With DFT (PBEsol), we obtain for a cadmium atom occupying a gold lattice site (next to 4 Al, 1 Au and 5 Mn) in Mn2Au3Al in P4mm (1 in 12) a substitution energy of 1.09 eV.
With r2SCAN meta-GGA, we obtain for BeZn3Te4 in I-42m an enthalpy of formation of -0.53 eV/atom.
Calculations on RbCrSe2 in R3m with r2SCAN meta-GGA yield a maximum local spin moment of 3.211 Bohr magnetons.
With DFT-LDA, we obtain for VWAsP in Pmn21 a density of states within about 0.2 eV of the Fermi energy of 0.587 states/eV per atom.
Calculations on ScAgZnAl in F-43m with SevenNet-0 (machine-learned potential) yield a min. optical phonon freq. at Γ (imag. as negative) of 100.7 1/cm.
With r2SCAN meta-GGA, we obtain for LaCrOSe2(010) surface in C2/m (3.9 Å film) a total magnetic moment per atom of 0.60 μB/atom.
Calculations on NiGeP3 in Cc with HSE06 hybrid DFT yield a density of states within about 0.4 eV of the Fermi energy of 0.255 states/eV per atom.
With HSE06 hybrid DFT, we obtain for CsI2Br in Pnma a theoretical lowest direct bandgap of 3.056 eV.
Calculations on eulytine (Bi4Si3O12) with HSE06 hybrid DFT yield a unit-cell edge length a of 10.36 angstrom. Experiment gives it a = 10.3 Å (eulytite, neutron diffraction).
Calculations on Mg3CdHf4Bi4 in Amm2 with DFT (PBEsol) yield a density of states within about 0.4 eV of the Fermi energy of 0.456 states/eV per atom and a formation energy referenced to the I4/mmm phases of MgHfBi and CdHfBi of 2.454 meV atom⁻¹.
With HSE06 hybrid DFT, we obtain for rutile MoO2(110) surface in P42/mnm (6.5 Å film) a total magnetic moment per atom of 0.67 μB/atom.
With PET-MAD-S 1.6 (machine-learned potential), we obtain for Mg3Hf3Zr in P63/m a Voigt–Reuss–Hill shear modulus of 26.38 GPa, a Young's modulus (Voigt–Reuss–Hill average) of 69.96 GPa, a C11 of 102.8 GPa, a C12 of 66.95 GPa, a C13 of 31.61 GPa and a C33 of 136.8 GPa.
With r2SCAN meta-GGA, we obtain for the (001) surface of KHgS in C2/m (21.3 Å film) a theoretical lowest direct bandgap of 1.435 eV.
With DFT (PBEsol), we obtain for Li2UBr6(110) surface in C2/m (11.4 Å film) a nearest-neighbor distance averaged over all atoms of 2.640 angstrom, a film thickness measured between the outermost atomic centers of 10.02 angstrom and a shortest nearest-neighbor distance of 2.570 angstrom.
With DFT-LDA, we obtain for the (11-20) surface of C40 TaSi2 in P6422 (10.3 Å film) (remark: doubtful: it includes the strain energy of another functional's geometry) a surface energy per unit area of 2.70 J m-2.
Calculations on SrCaNb2O6 in I-42m with HSE06 hybrid DFT yield a theoretical electronic band gap of 0.00 eV.